compound	symmetry	case	theory	remark	result
orthorhombic CaTi<sub>2</sub>O<sub>4</sub>	Cmcm	lead substitutional on titanium, 1 out of 12	HSEsol	doubtful: the cell isn't fully relaxed	electronic density of states near the Fermi level (within about 0.4 eV) 0.064 states/eV per atom
WAs2	C2/m	Re substituting for W, 1 in 12	r2SCAN+SOC	doubtful: it includes the strain energy of another functional's geometry	substitution energy 0.38 eV
tetragonal SrPdMnGe<sub>2</sub>	I-4m2	-	PBEsol	-	magnetic moment per atom 0.62 μB per atom
Ti3TaGe2Si6	C222	neutral Ti vacancy (next to 4 Ge and 6 Si), 48-atom cell, from the pure elements	BEEF-vdW	doubtful: it includes the strain energy of another functional's geometry	defect formation enthalpy ΔH<sub>f</sub> 3.39 eV